Q: What does DFT (PBE) give for a C substitutional on N in orthorhombic Si2N2O (space group Cmc2_1, No. 36) (1 out of 12)?
A: The total spin magnetic moment of the cell is 1 Bohr magnetons and the largest atomic spin magnetic moment is 0.399 Bohr magnetons.

Q: What does r²SCAN+D4 give for a two-dimensional crystal of triclinic H5As3O10 (space group P-1, No. 2) (2L)?
A: The ionization energy is 7.83 eV.

Q: What does DFT (PBEsol) give for orthorhombic EuAg3Au2 (space group Cmmm, No. 65)?
A: The heat of formation is -0.30 eV per atom.

Q: What does DFT (r2SCAN) give for rhombohedral ScAlO3 (space group R3c, No. 161)?
A: The harmonic mean of the directional hole effective masses is 1.128 m₀.

Q: What does DFT (PBE) give for a (11-20)-oriented surface of rhombohedral ordered ZnS0.5Se0.5 (space group R3m, No. 160) (4.0 Å thick film)?
A: The average nearest-neighbor distance is 2.308 angstrom, the geometric slab thickness excluding atomic radii is 2.507 angstrom and the closest atom–atom distance is 2.269 angstrom.

Task: estimate the HSE06@PBE result for a sheet of W2Se3S (space group Cm) (1 layer).
Answer: theoretical energy band gap 2.13 eV

Q: What does HSE06@PBE give for a (11-20)-oriented surface of 2H-ZnS (5.8 Å thick film)?
A: The ionization energy is 7.07 eV.
Experiment gives ZnS (phase not stated) an ionisation energy of 7.5 eV (photothreshold).

Q: What does DFT (PBEsol) give for the (10-10) surface of wurtzite AlP (space group P63mc) (10.0 Å film)?
A: The average nearest-neighbor distance is 2.322 angstrom, the geometric slab thickness excluding atomic radii is 8.219 angstrom and the closest atom–atom distance is 2.255 angstrom.

Q: What does DFT (PBEsol) give for a neutral Zn monovacancy in tetragonal ordered Zn2Sn0.5Si0.5O4 (space group I-4, No. 82) (28-atom supercell)?
A: The average outward displacement of the defect's nearest neighbors is 0.096 angstrom and the greatest distance moved by any host atom is 0.223 angstrom.

Q: What does DFT (r2SCAN) give for tetragonal ordered YSc0.5In0.5N2 (space group I-4m2, No. 119)?
A: The heat of formation is -1.46 eV per atom.

Q: What does PBE+D3 give for 1T-SnSe2 (space group P-3m1)?
A: The theoretical energy band gap is 0.39 eV.
In experiments on it, the band gap is 1.03 eV.

Q: What does DFT (PBEsol) give for a neutral Ti antisite on the Zr site in orthorhombic ordered Zr0.5Ti0.5Si (space group Pmc2_1, No. 26) (32-atom supercell)?
A: The electronic density of states near the Fermi level (within about 0.4 eV) is 0.385 states/eV per atom.

Task: estimate the DFT (PBEsol) result for a Sn substitutional on Y (site 1 of 2) in rhombohedral Y3InN4 (space group R-3m, No. 166) (1 out of 12).
Answer: theoretical largest energy gap near the Fermi level 0.418 eV and theoretical gap between the highest occupied and lowest unoccupied levels 0.000 eV

Task: estimate the MACE-MPA-0 (machine-learned potential) result for rhombohedral InGaMgO4 (space group R3m, No. 160).
Answer: atomic volume 12.1 Å³/atom

Q: What does DFT (PBE) give for a neutral C antisite on the Si site in trigonal TaSiC2 (space group P3m1, No. 156) (36-site supercell, all Δμ = 0 relative to the elemental phases)?
A: The energy of formation is 4.00 eV.

Q: What does DFT (PBE) give for PdTe2 (space group C2/m)?
A: The electronic density of states near the Fermi level (within about 0.4 eV) is 0.470 states/eV per atom.

Task: estimate the DFT (PBE) result for a (010)-oriented surface of monoclinic ordered GaAs0.8Sb0.2 (space group Cm, No. 8) (6.2 Å thick film).
Answer: γ_surf 0.55 J/m²

Q: What does r²SCAN+D3(BJ) give for a sheet of TeSeO6 (space group C2) (1 layer)?
A: The cleaving energy is 0.26 J/m².

Q: What does DFT (PBEsol) give for a Pb substitutional on In (site 2 of 2) in tetragonal ordered K0.25Na0.75In0.5Al0.5 (space group P-4m2, No. 115) (1 out of 8)?
A: The ΔE_sub is 0.01 eV.

Q: What does DFT (r2SCAN) give for a neutral Si vacancy (site 2 of 3) in Si5C (space group I-4m2) (54-atom cell, Si-rich)?
A: The energy of formation is 1.32 eV.

Task: estimate the DFT (PBEsol) result for a (100)-oriented surface of orthorhombic Sc2AlN3 (space group Cmc2_1, No. 36) (5.3 Å thick film).
Answer: ionization energy 2.92 eV

Task: estimate the DFT-LDA result for a two-dimensional crystal of Fe2PCl (remark: doubtful).
Answer: vacuum work function 5.59 eV

Task: estimate the optB86b-vdW result for a film, in (001) orientation, of Al2Cu (t_film ≈ 13 Å, surface ∥ parent {111}_cubic, outermost Cu → Ni).
Answer: electronic density of states near the Fermi level (within about 0.2 eV) 0.426 states/eV per atom

Task: estimate the WC result for a (001)-oriented surface of tetragonal TaAg (space group P4/nmm, No. 129) (12.1 Å thick film).
Answer: electronic density of states near the Fermi level (within about 0.2 eV) 1.278 states/eV per atom